Calculated properties

optB86b-vdW on r2SCAN geometries gives dissolved Na in TaC (space group Fm-3m) (rich limits set by the pure elements or spontaneous vacancies, ignoring other compounds) (remark: not checked against measurements) an equilibrium interstitial diffusion activation energy Q in the Ta-rich limit, measured from its lowest-energy site of 9.60 eV and an equilibrium interstitial diffusion activation energy Q in the C-rich limit, measured from its lowest-energy site of 10.19 eV.
DFT-PBEsol predicts that random vacancies on the Al sublattice of AlRu (space group Pm-3m) (12% of Al sites or 6.1 defects per 100 total sites, initial magnetic moments parallel) (remark: relaxed without spin) has a typical spacing from one aluminum atom to the closest other aluminum atom of 2.87 Å, a typical separation of Al from its nearest Ru neighbour of 2.53 Å and a typical spacing from one ruthenium atom to the closest other ruthenium atom of 2.82 Å.
B2GP-PLYP-D3(BJ)//ωB97X-D3(BJ) predicts that the gas-phase dissociative ionization e⁻ + MnEt(CO)5 → Mn(CO)5⁺ + C2H5 + 2 e⁻ (remark: not checked against measurements) has a thermochemical onset at 0 K of 10.02 eV.
PBEsol on HSE06 geometries gives a pair made of scandium substituting for aluminum and the nitrogen vacancy (Sc_Al–V_N) in AlN (charge -1, spin 1, about Cs symmetry, nucleus: Al with 3 N at 1.91 to 1.93 Å, 2.82 Å from the atom with the most spin) (remark: the isotropic part lacks core polarization) an isotropic ²⁷Al HFCC of 117 MHz and a ²⁷Al anisotropic hyperfine constant b (A∥ = a + 2b) of 8.27 MHz.
PBEsol ΔSCF on r2SCAN+rVV10 geometries predicts that an N atom (bonded to 3 H, and to Al of the surface) of intact adsorbed NH3 on bare amorphous Al2O3 (coverage 0.90 per nm²) (remark: not checked against measurements; one small patch, and a learned potential made the glass) has a N 1s core-level shift with respect to N bound to 3 H atoms in gaseous NH3 of 2.07 eV.
r2SCAN ΔSCF on HSE06 geometries gives an O atom (bonded to 3 Ga at 1.86 to 1.96 Å; 3.0 Å from the defect's centre; 3.1 Å into the β-Ga2O3 from the interface) at an O vacancy (charge 0; 3.1 Å into the β-Ga2O3 from the interface) in a stack of amorphous Al2O3 on the (-201) surface of β-Ga2O3 (remark: atoms' shifts narrowly missed their lab check; one small model of the interface; the glass has partly ordered) a ΔBE of the O 1s level relative to the mean β-Ga2O3 line without the defect of -0.28 eV.
one-shot HSE06 on r2SCAN+rVV10 orbitals and geometries predicts that a free-standing (-111) slab of monoclinic (P21/c) ZrO2 with 6 cation layers (bare, defects per 44 Å²: 1 Ca on Zr and 1 V_O, dopant position: cation layer 1 (surface)) (remark: the same calculation in r2SCAN+rVV10 missed its lab check) has a Ca segregation energy from the middle of the slab, negative values favourable of -1.981 eV per Ca.
r2SCAN+rVV10 predicts that antipolar orthorhombic (Pbca) HfO2 with Ce on 12.5% of the cation sites (clamped to the polar phase's (001) plane at -2% biaxial strain, in its own lowest orientation, one quasi-random Hf28Ce4O64 cell) has a volume per cation of 33.86 Å³ and a mean of the two in-plane normal stresses (positive in tension) of -0.4 GPa.
DFT-r2SCAN predicts that an In atom (bonded to 6 O at 2.19 to 2.37 Å) in amorphous In-Ga oxide (In:Ga = 3:1) (defect-free, quenched sample 6) (remark: such values missed their lab check, which had only other elements; a learned potential made the glass) has a ¹¹⁵In nuclear quadrupole coupling constant (C_Q) of 171 MHz and an EFG tensor asymmetry of 0.69.
r2SCAN+rVV10 gives the reaction Si-C + HBr → Si-Br + H-C of one molecule with one Si-C bond in a-SiC:H with 42 at.% H (modeled as Si40C44H60) (at one 1.88 Å bond picked for a low transition state, with the attacked Si bonded to 3 C and 1 Si, and the leaving C to 2 H and 2 Si at angles of 111°, 111° and 112° to the bond, before the molecule comes) (remark: the glass is a bond-switching model) a net atomic charge on the attacked Si (Bader) of 2.12 e and a Bader charge on the leaving C atom of -1.38 e.
DFT-HSE06 predicts that a pair made of strontium substituting for hafnium and hydrogen at an interstitial site (Sr_Hf–H_i) in o-HfO2 (space group Pca2_1) (charge 0, spin 1/2, about C1 symmetry, nucleus: Sr with 7 O at 2.32 to 2.49 Å and 1 H at 2.41 Å, part of the defect, 2.32 Å from the atom with the most spin) (remark: this charge is never the stable one; the electron may be partly the host's own; the isotropic part lacks core polarization) has a smallest-magnitude principal value of the ⁸⁷Sr hyperfine tensor of -13.4 MHz, a strontium-87 hyperfine tensor eigenvalue with the middle absolute value of -13.4 MHz and a strontium-87 hyperfine tensor eigenvalue with the largest absolute value of -34.8 MHz.
optB88-vdW//rev-vdW-DF2 predicts that CH3NHCCH on the θ-CuAl2(101) surface terminated by Al and Cu (remark: the same calculation in rev-vdW-DF2 missed its lab check) has an adsorption energy E_ads (negative = bound) of -2.68 eV and an E_f [CH4(g)/NH3(g)/H2(g) reference] of 3.22 eV.
PBE0-D3(BJ) on r2SCAN+rVV10 geometries gives the reaction Ge-Se + HF → Ge-F + H-Se of one molecule with one Ge-Se bond in amorphous GeSe2 (at one 2.41 Å bond picked as typical, with the attacked Ge bonded to 4 Se, and the leaving Se to 2 Ge at an angle of 103° to the bond) (remark: a learned potential made the glass) a theoretical zone-centre energy gap of the cell prior to the molecule's arrival of 2.59 eV, a theoretical supercell band gap at Γ with the unreacted molecule nearby of 2.58 eV and a theoretical Γ-point band gap of the product supercell of 2.56 eV.
PBEsol ΔSCF on HSE06 geometries predicts that an O atom (bonded to 1 Zn at 1.96 Å, 2 In at 2.10 to 2.16 Å and 1 Ga at 2.14 Å; 5.0 Å from the defect's centre; 6.8 Å into the amorphous In3GaZn2O8 from the interface) at an O vacancy (charge +2; 6.8 Å into the amorphous In3GaZn2O8 from the interface) in a stack of amorphous Al2O3/amorphous In3GaZn2O8 heterostructure (remark: atoms' shifts narrowly missed their lab check; one small model of the interface; includes a wider rearrangement of the stack; an unsure alignment) has a ΔEB(O 1s) relative to the same atom in the defect-free system of 1.06 eV, an O 1s initial-state shift referenced to the same atom without the defect of 1.26 eV and a contribution of final-state screening to the oxygen 1s XPS shift compared with the same atom without the defect of -0.20 eV.
r2SCAN+rVV10 gives the etch step (*O)SiF3 + Cl2(g) → *OCl + SiClF3(g) (Cl2 breaking the last Si-O back bond; once the site has reacted with 1 HF) on noncrystalline SiO2 surface with 4.1 OH per 100 Å² (Si site with initial Si-F bond lengths of 1.56, 1.57 and 1.58 Å and Si-O of 1.59 Å, cleavage of the 1.59 Å bond, 1.45 nm² surface cell) (remark: one patch of a glass that a learned potential made; one site of one small amorphous model; the surface is metastable, as it has a lower form) a vacuum-aligned highest occupied level of the product slab, free of gaseous products of -7.41 eV, a slab LUMO energy vs. vacuum after reaction, with any gas-phase product removed of -3.20 eV and a shift in the out-of-plane dipole per cell relative to the pre-step surface (positive toward vacuum, after reaction and loss of any volatile product) of 0.03 e Å.
DD-PBE0 on HSE06 geometries gives a pair made of magnesium substituting for gallium and zinc substituting for gallium (Mg_Ga–Zn_Ga) in monoclinic Ga2O3 (charge -1, spin 1/2, on the Ga site with 4 O at a mean 1.84 Å and the Ga site with 6 O at a mean 2.00 Å, about C1 symmetry, nucleus: Ga with 4 O at 1.83 to 1.87 Å, 3.36 Å from the atom with the most spin) a ⁶⁹Ga nuclear quadrupole coupling eQV_zz/h of -17.8 MHz and a spin-up minus spin-down electron count in the atom's Voronoi cell of -0.002 electrons.
rev-vdW-DF2 on r2SCAN+rVV10 geometries gives the reaction Zr-O + NH3 → Zr-NH2 + H-O of one molecule with one Zr-O bond in amorphous Zr2Al2O7 (at one 2.02 Å bond picked as typical, with the attacked Zr bonded to 7 O, and the leaving O to 1 Al and 2 Zr at angles of 106° and 121° to the bond) (remark: barely checked against measurements; a learned potential made the glass; other bonds change too; probably about 0.2 eV too low, to judge by coupled cluster on molecules; the search is unsure in glasses with a metal; includes the molecule's move from another atom, where it may react more easily; the attacked bond doesn't fully break) a barrier height from the molecule's lowest-energy configuration adjacent to the bond of 0.38 eV.
rev-vdW-DF2 predicts that the surface reaction CH3OH_ads → CH3O_ads + H_ads on Ru(0001) with 5.9 × 10¹⁴ cm⁻² of preadsorbed Cl (slab cell with a surface area of 1.02 nm²) has a dTS(O-H), breaking bond of 1.45 Å, an absolute value of the transition-state imaginary frequency, frozen slab of 1132 cm⁻¹, a net QTAIM charge on the adsorbate in the transition state of -0.32 e and a ZPVE correction to the forward barrier height of -0.24 eV.
ωB97M-V//ωB97X-D3(BJ) gives the gas-phase protolysis IrF5I + HI → IrF4I2 + HF (remark: this method missed its lab check on activation energies; strong spin-orbit coupling is left out) a transition-state enthalpy at 298 K relative to the separated reactants, quartet path, step 1 of 2 of -10.9 kJ/mol.
rev-vdW-DF2//r2SCAN+rVV10 gives the etch step Br2(g) → Br (on 1 As) + Br (on 1 In) (Br2 breaking its Br-Br bond) on clean InAs(110) surface (A_cell = 1.57 nm²) (remark: not checked against measurements; a barrierless path may exist; the saddle may be that of another motion) an activation barrier relative to the adsorbed reactants of 0.03 eV, an ETS (relative to separated reactants) of -0.92 eV and an energy barrier for the reverse reaction of 1.39 eV.
DFT-r2SCAN predicts that NbC (space group Fm-3m) (tensile loading in the [110] direction, uniaxial stress state) (remark: past the first instability in r2SCAN) has a lowest phonon frequency at 10% tensile strain (small-supercell wavevectors, translational modes excluded, negative if imaginary) of -1.55 THz, a lowest phonon frequency at 12.5% tensile strain (small-supercell wavevectors, translational modes excluded, negative if imaginary) of -2.65 THz, a lowest phonon frequency at 20% tensile strain (small-supercell wavevectors, translational modes excluded, negative if imaginary) of -3.14 THz and a lowest phonon frequency at 32.5% tensile strain (small-supercell wavevectors, translational modes excluded, negative if imaginary) of -9.14 THz.
PBEsol on HSE06 geometries predicts that manganese substituting for titanium (Mn_Ti) in rutile TiO2 (space group P4_2/mnm) (charge +1, spin 2, about C1 symmetry, nucleus: Mn with 6 O at 1.86 to 1.96 Å, part of the defect and with the most spin) (remark: not checked against measurements; a lower, rearranged state exists) has a manganese-55 quadrupolar coupling constant of -1.95 MHz.
r2SCAN on HSE06 geometries predicts that Ga on Si's site next to Mg on Si's site in 4H-SiC (space group P63mc) (4H polytype, charge -1, spin 1, on the hexagonal site of Si and the quasi-cubic site of Si, about C1 symmetry, nucleus: Mg with 4 C at 2.06 to 2.16 Å, part of the defect, 2.11 Å from the atom with the most spin) (remark: the ground state is unsure; the isotropic part lacks core polarization) has a ²⁵Mg isotropic hyperfine coupling constant of 3.09 MHz and a b(²⁵Mg) = (A∥ − a)/2 of 1.69 MHz.
RPBE-D3(0) on r2SCAN+rVV10 geometries gives one F atom on free-standing monolayer h-BN with a 21.8° tilt grain boundary of pentagons and heptagons containing N–N bonds (the two faces of the relaxed defect are inequivalent, one labelled upper) (remark: r2SCAN+rVV10 missed the one such barrier measured; bonds of the sheet break open; the atom probably desorbs more easily than it passes; partly strain, at r2SCAN+rVV10's lattice constant) a top-to-bottom penetration barrier from the landing site of 4.01 eV and a ΔE‡ for passage from below, landing-site reference of 4.27 eV.